Computed values

1. Ni$_6$SbTe$_2$ (I4mm, no. 107): DFT (r2SCAN) ΔE$_f$ -0.13 eV atom⁻¹
2. Rh4AuZn5 (P4/mmm): DFT (r2SCAN) electronic density of states N(E$_F$) with SO coupling 0.34 per eV per atom
3. Nb$_2$Rh$_9$Ga (P4/mmm, no. 123): DFT (r2SCAN) DOS at the Fermi level 0.64 per eV per atom
4. C$_6$H$_{18}$F$_4$GeP$_2$ (P2$_1$/c, no. 14): hybrid DFT (HSE06) calculated band gap 6.85 eV
5. Pa$_2$GeSbH$_2$ (P$\bar{3}$m1, no. 164): DFT (r2SCAN) occupied H 1s band center relative to the valence band maximum -4.74 eV
6. Mn$_4$CoPt$_{15}$ (P4/mmm, no. 123): DFT (r2SCAN) Mn 3d orbital occupancy per atom 5.5, centroid of the occupied Mn 3d PDOS (E$_F$ = 0) -2.87 eV, Co 3d orbital occupancy per atom 7.5, centroid of the occupied Co 3d PDOS (E$_F$ = 0) -3.01 eV, Pt 5d orbital occupancy per atom 9.0, centroid of the occupied Pt 5d PDOS (E$_F$ = 0) -3.50 eV
7. SrAgAu2Al (I-4m2): DFT (r2SCAN) ⟨q$_{Bader}$⟩(Sr) 1.46 e, ⟨q$_{Bader}$⟩(Ag) -0.18 e, ⟨q$_{Bader}$⟩(Au) -1.30 e, ⟨q$_{Bader}$⟩(Al) 1.32 e
8. Zr$_2$AuP (R$\bar{3}$m, no. 166): DFT (r2SCAN) average Bader volume per Zr atom 14.2 Å³, average Bader volume per Au atom 28.8 Å³, average Bader volume per P atom 22.9 Å³
9. Nb$_3$Fe$_4$B$_7$ (Cmcm, no. 63): DFT (r2SCAN) average Bader volume per Nb atom 11.6 Å³, average Bader volume per Fe atom 9.9 Å³, average Bader volume per B atom 8.2 Å³
10. RbZn$_3$F$_9$ (P6/mmm, no. 191): DFT (r2SCAN) Rb 4p orbital occupancy per atom 6.0, centroid of the occupied Rb 4p PDOS (E$_F$ = 0) -7.54 eV, Zn 3d orbital occupancy per atom 9.7, centroid of the occupied Zn 3d PDOS (E$_F$ = 0) -4.22 eV, F 2p orbital occupancy per atom 5.7, centroid of the occupied F 2p PDOS (E$_F$ = 0) -2.16 eV
11. Mg$_5$MnRh$_6$ (Cmmm, no. 65): DFT (r2SCAN) nearest-neighbour Mn–Rh distance 2.62 Å, nearest-neighbour Mg–Rh distance 2.64 Å
12. HfZrZn (I4mm, no. 107): DFT (r2SCAN) atomic volume 20.0 Å3/atom
13. Sr$_2$PdRhN$_2$ (Pmmm, no. 47): DFT (r2SCAN) ⟨q$_{Bader}$⟩(Sr) 1.45 e, ⟨q$_{Bader}$⟩(Pd) -0.10 e, ⟨q$_{Bader}$⟩(Rh) -0.18 e, ⟨q$_{Bader}$⟩(N) -1.31 e
14. YAgIn (Pnma, no. 62): DFT (r2SCAN) average Bader volume per Y atom 17.4 Å³, average Bader volume per Ag atom 26.1 Å³, average Bader volume per In atom 27.1 Å³
15. Na$_4$Pd(PO$_4$)$_2$ (C2/m, no. 12): hybrid DFT (HSE06) calculated band gap 4.15 eV
16. Y$_4$RuCd (F$\bar{4}$3m, no. 216): DFT (r2SCAN) (remark: metallic, and in good metals electrons carry most of the heat) Pugh ratio (K/G) 2.36, longitudinal wave velocity 3.99 km s⁻¹, S-wave velocity V$_S$ 2.08 km s⁻¹, average elastic wave velocity v$_m$ 2.33 km s⁻¹, characteristic Debye temperature Θ 233 K, glass limit of κ$_{lat}$ 0.51 W m-1 K-1